Computed values

formula  system  method  remark  result
clean (110) surface of molybdenum  reaction [C4H9O3P]H* + MoCl5 → [C4H9O3P]MoCl4* + HCl at a full inhibitor layer of butylphosphonic acid (bound by BuPO3H2 → PC4H10O3* + ½ H2; 5.9 per nm²), less one molecule per cell,, 10 Pa gas pressure, 1.54 nm² cell  transition-state theory on rev-vdW-DF2//r2SCAN+rVV10  not checked against measurements; each molecule is taken to wait as the bound ion; from a constrained structure, not a true saddle; the adsorbed precursor is ionized, so this holds only at about one per cell; the reference layer relaxed to a lower form; with estimated vibrations  log10[k(400 °C)/s⁻¹] for the adsorbed precursor state reacting -9.2
amorphous Si3N4 film surface with NH2 and NH site densities of 4.3 and 4.3 nm⁻², respectively  reaction N-H* + HfCp2Me2 → N-Hf(C5H5)2Me* + CH4 (HfCp2Me2 = bis(cyclopentadienyl)dimethylhafnium) at a full inhibitor layer of acetylacetone (enol) (bound by Hacac + NH2* → C5H7O2* + NH3; 3.4 per nm²), 10 Pa gas pressure, 1.16 nm² cell  transition-state theory on rev-vdW-DF2//r2SCAN+rVV10  not checked against measurements; from a constrained structure, not a true saddle; its edge-sharing tetrahedra may be unusually reactive; one patch of a glass that a learned potential made; the slab has a lower form; with estimated vibrations  log10[k(250 °C)/s⁻¹] for the adsorbed precursor state reacting -67.3
α-cristobalite SiO2(101) with 4.9 Si-H per nm²  reaction Si-H* + MoCl5 → Si-MoCl4* + HCl, 1.63 nm² cell, gas at 10 Pa  transition-state theory on optB88-vdW//r2SCAN+rVV10  r2SCAN+rVV10 missed its lab check on sticking probabilities; with estimated vibrations  log10[k(250 °C)/s⁻¹] for the adsorbed precursor state reacting -1.0
amorphous TiO2 with 4.1 OH/nm²  reaction O-H* + Ru(EtCp)2 → O-Ru(EtCp)* + EtCpH (Ru(EtCp)2 = bis(ethylcyclopentadienyl)ruthenium) at a full inhibitor layer of butanethiol (bound by BuSH + OH* → C4H9S* + H2O; 2.7 per nm²), 10 Pa gas pressure, 1.46 nm² cell  transition-state theory on optB88-vdW//r2SCAN+rVV10  not checked against measurements; an unconfirmed saddle; one patch of a glass that a learned potential made; with estimated vibrations  log10[k(250 °C)/s⁻¹] for the adsorbed precursor state reacting -9.1
amorphous HfO2 with 6.7 OH per nm²  reaction [C4H9O3P]H* + HfCp(NMe2)3 → [C4H9O3P]Hf(C5H5)(NMe2)2* + HNMe2 (HfCp(NMe2)3 = (cyclopentadienyl)tris(dimethylamido)hafnium) at a full inhibitor layer of butylphosphonic acid (bound by BuPO3H2 + OH* → PC4H10O3* + H2O; 3.3 per nm²), less one molecule per cell,, 1.19 nm² cell, gas at 10 Pa  transition-state theory on rev-vdW-DF2//r2SCAN+rVV10  not checked against measurements; from a constrained structure, not a true saddle; one patch of a glass that a learned potential made; with estimated vibrations  log10[k(250 °C)/s⁻¹] for the adsorbed precursor state reacting 4.1
amorphous Al2O3 with 7.2 OH/nm²  reaction SiMe3Cl → SiC3H9* + Cl* (SiMe3Cl = chlorotrimethylsilane), 10 Pa gas pressure, 1.11 nm² cell  transition-state theory on rev-vdW-DF2//r2SCAN+rVV10  this method missed its lab check on sticking probabilities; one patch of a glass that a learned potential made; the slab has a lower form; with estimated vibrations  log10[k(250 °C)/s⁻¹] for the adsorbed precursor state reacting 3.0
hydroxylated m-ZrO2(-111), bridging OH coverage 4.5 nm⁻²  reaction Mo(CO)6 → MoC6O6* (in which its C bonds to the surface's O), 10 Pa gas pressure, 1.33 nm² cell  transition-state theory on optB88-vdW//r2SCAN+rVV10  r2SCAN+rVV10 missed its lab check on sticking probabilities; with estimated vibrations  log10[k(250 °C)/s⁻¹] for the adsorbed precursor state reacting 4.4
Si(100)-(2×1):H with one H per dimer atom  reaction Si-H* + PH2(tBu) → Si-PH(tBu)* + H2 (PH2(tBu) = (tert-butyl)phosphine), 10 Pa gas pressure, 1.18 nm² cell  transition-state theory on ωB97M-V//r2SCAN+rVV10  r2SCAN+rVV10 missed its lab check on sticking probabilities; with estimated vibrations  log10[k(250 °C)/s⁻¹] for the adsorbed precursor state reacting -9.3
clean TiN(100) surface  reaction Mo(PhEt)2 → Mo(PhEt)* + PhEt* (Mo(PhEt)2 = bis(ethylbenzene)molybdenum) at a full inhibitor layer of trimethoxy(propyl)silane (bound by Si(nPr)(OMe)3 → SiC5H13O2* + CH3O*; 1.7 per nm²), less one molecule per cell,, 10 Pa gas pressure, 1.78 nm² cell  transition-state theory on optB88-vdW//r2SCAN+rVV10  not checked against measurements; a spectator ligand has slipped on or left its metal; an unconfirmed saddle; its electronic state is in doubt; with estimated vibrations  log10[k(250 °C)/s⁻¹] for the adsorbed precursor state reacting -6.0
clean (0001) surface of ruthenium  reaction OctPO3H2 → C8H18O3P* + H* (by C-H scission; OctPO3H2 = octylphosphonic acid), 10 Pa gas pressure, 1.57 nm² cell  transition-state theory on rev-vdW-DF2//r2SCAN+rVV10  this method missed its lab check on sticking probabilities; crowded by its periodic images; with estimated vibrations  log10[k(250 °C)/s⁻¹] for the adsorbed precursor state reacting 6.5
clean (111) surface of platinum  reaction EtOH → OEt* + H* (by O-H scission; EtOH = ethanol), 10 Pa gas pressure, 1.07 nm² cell  transition-state theory on optB88-vdW//r2SCAN+rVV10  r2SCAN+rVV10 missed its lab check on sticking probabilities; its electronic state is in doubt; with estimated vibrations  log10[k(250 °C)/s⁻¹] for the adsorbed precursor state reacting 5.7
Cu2O(100) with 5.6 bridging OH/nm² (model of native copper oxide)  reaction [C4H9S]* + MoCl5 → Cl* + [C4H9S]MoCl4 at a full inhibitor layer of butanethiol (bound by BuSH + OH* → C4H9S* + H2O; 5.6 per nm²), less one molecule per cell,, 10 Pa gas pressure, 1.43 nm² cell  transition-state theory on HSE06-D3(BJ)//r2SCAN+rVV10  not checked against measurements; from a constrained structure, not a true saddle; its electronic state is in doubt; the products lie above the transition state; with estimated vibrations  log10[k(400 °C)/s⁻¹] for the adsorbed precursor state reacting 2.7
clean (111) surface of copper  reaction Hf(NMe2)4 → Hf(NMe2)3* + NMe2* (Hf(NMe2)4 = tetrakis(dimethylamido)hafnium) at a full inhibitor layer of methanethiol (bound by MeSH → CH3S* + ½ H2; 6.1 per nm²), less one molecule per cell,, 10 Pa gas pressure, 1.48 nm² cell  transition-state theory on optB88-vdW//r2SCAN+rVV10  not checked against measurements; the inhibitors move aside, over an unknown barrier; with estimated vibrations  log10[k(250 °C)/s⁻¹] for the adsorbed precursor state reacting 6.0
clean (110) surface of tungsten  reaction [C5H4N]* + Hf(OtBu)4 → OtBu* + [C5H4N]Hf(OtBu)3* (Hf(OtBu)4 = tetrakis(tert-butoxo)hafnium) at a full inhibitor layer of pyridine (bound by pyridine → C5H4N* + ½ H2; 4.7 per nm²), less one molecule per cell,, 10 Pa gas pressure, 1.48 nm² cell  transition-state theory on rev-vdW-DF2//r2SCAN+rVV10  not checked against measurements; from a constrained structure, not a true saddle; with estimated vibrations  log10[k(250 °C)/s⁻¹] for the adsorbed precursor state reacting -29.2
Ge(100)-(2×1):H with one H per dimer atom  reaction Ge2H6 → GeH3* + GeH3*, 10 Pa gas pressure, 1.28 nm² cell  transition-state theory on HSE06-D3(BJ)//r2SCAN+rVV10  r2SCAN+rVV10 missed its lab check on sticking probabilities; with estimated vibrations  log10[k(250 °C)/s⁻¹] for the adsorbed precursor state reacting -12.8
amorphous MoO3, OH coverage 4.1 nm⁻² (native MoOx model)  reaction O-H* + RuO4 → O-RuO3(OH)*, 10 Pa gas pressure, 1.46 nm² cell  transition-state theory on HSE06-D3(BJ)//r2SCAN+rVV10  r2SCAN+rVV10 missed its lab check on sticking probabilities; an upper limit; from a constrained structure, not a true saddle; one patch of a glass that a learned potential made; with estimated vibrations  log10[k(250 °C)/s⁻¹] for the adsorbed precursor state reacting 2.5